compound & symmetry & method & DOS near E$_{F}$ (about ±0.4 eV) [states/eV per atom] \\
\hline
6R-TaS2 & R3m & r²SCAN+rVV10 & 0.510 \\
L12 TaIr$_{3}$ & - & HSE06 & 0.221 \\